First-principles data

When ordered Hf₀.₅Zr₁.₅Bi in Cmmm is calculated with DFT-r2SCAN, the width of the hyperbolic region is 0.00 eV and the average imaginary part of the interband relative permittivity (800–2500 nm) is 38.
We ran DFT-r2SCAN on Pt₂ZnGa₄ in R3̄m and found that its width of the hyperbolic region is 0.00 eV and its average imaginary part of the interband relative permittivity (800–2500 nm) is 42.
When Sr2Rh4GeAs3 in P-4m2 is calculated with DFT-r2SCAN, the width of the hyperbolic region is 0.00 eV and the average imaginary part of the interband relative permittivity (800–2500 nm) is 39.
We ran DFT-r2SCAN on LaPdBN in P4/nmm and found that its width of the hyperbolic region is 0.00 eV and its average imaginary part of the interband relative permittivity (800–2500 nm) is 15.
When LaYAg₂ in P4/mmm is calculated with DFT-r2SCAN, the width of the hyperbolic region is 0.00 eV and the average imaginary part of the interband relative permittivity (800–2500 nm) is 27.
We ran DFT-r2SCAN on La₃Ni₃Sn in P6₃/m and found that its width of the hyperbolic region is 0.04 eV and its average imaginary part of the interband relative permittivity (800–2500 nm) is 32.
When Zn₅Al in Amm2 is calculated with DFT-r2SCAN, the width of the hyperbolic region is 0.00 eV and the average imaginary part of the interband relative permittivity (800–2500 nm) is 45.
When Sr₂PdAgAl₄ in Amm2 is calculated with DFT-r2SCAN, the width of the hyperbolic region is 0.00 eV and the average imaginary part of the interband relative permittivity (800–2500 nm) is 29.
We ran DFT-r2SCAN on NiPdTe3 in Pm and found that its width of the hyperbolic region is 0.00 eV and its average imaginary part of the interband relative permittivity (800–2500 nm) is 51.
We ran DFT-r2SCAN on Ti₃NiO in Cmcm and found that its width of the hyperbolic region is 0.00 eV and its average imaginary part of the interband relative permittivity (800–2500 nm) is 36.
When Sc₂RhSi₃ in Cm is calculated with DFT-r2SCAN, the width of the hyperbolic region is 0.00 eV and the average imaginary part of the interband relative permittivity (800–2500 nm) is 46.
We ran DFT-r2SCAN on Y₂FeCo₃Si₄ in P4̄m2 and found that its width of the hyperbolic region is 0.00 eV and its average imaginary part of the interband relative permittivity (800–2500 nm) is 27.
When ruthenium (Ru) in R3̄m is calculated with DFT-r2SCAN, the width of the hyperbolic region is 0.00 eV and the average imaginary part of the interband relative permittivity (800–2500 nm) is 69.
When SrPtGe in P6̄m2 is calculated with DFT-r2SCAN, the width of the hyperbolic region is 1.01 eV and the average imaginary part of the interband relative permittivity (800–2500 nm) is 9.9.
We ran DFT-r2SCAN on Zr₆IrPd₅ in Immm and found that its width of the hyperbolic region is 0.00 eV and its average imaginary part of the interband relative permittivity (800–2500 nm) is 45.
We ran DFT-r2SCAN on Y3MgPd3 in Cmcm and found that its width of the hyperbolic region is 0.00 eV and its average imaginary part of the interband relative permittivity (800–2500 nm) is 44.
We ran DFT-r2SCAN on Ca4AuN2 in Cmcm and found that its width of the hyperbolic region is 0.46 eV and its average imaginary part of the interband relative permittivity (800–2500 nm) is 3.6.
When Sr₂Pd₂Ge in C2/c is calculated with DFT-r2SCAN, the width of the hyperbolic region is 0.00 eV and the average imaginary part of the interband relative permittivity (800–2500 nm) is 24.
We ran DFT-r2SCAN on Au₅Sb in P4/mmm and found that its width of the hyperbolic region is 0.00 eV and its average imaginary part of the interband relative permittivity (800–2500 nm) is 58.
We ran DFT-r2SCAN on Sr2PtAu3Zn4 in P-4m2 and found that its width of the hyperbolic region is 0.00 eV and its average imaginary part of the interband relative permittivity (800–2500 nm) is 40.
When Lu₅Ga₃ in P6₃/mcm is calculated with DFT-r2SCAN, the width of the hyperbolic region is 0.00 eV and the average imaginary part of the interband relative permittivity (800–2500 nm) is 33.
When Sr₃YMg₄ in P4/mmm is calculated with DFT-r2SCAN, the width of the hyperbolic region is 0.00 eV and the average imaginary part of the interband relative permittivity (800–2500 nm) is 24.
We ran DFT-r2SCAN on BaAu₂In in Pnma and found that its width of the hyperbolic region is 0.00 eV and its average imaginary part of the interband relative permittivity (800–2500 nm) is 41.
When Ag₆SnBi in P6̄m2 is calculated with DFT-r2SCAN, the width of the hyperbolic region is 0.00 eV and the average imaginary part of the interband relative permittivity (800–2500 nm) is 52.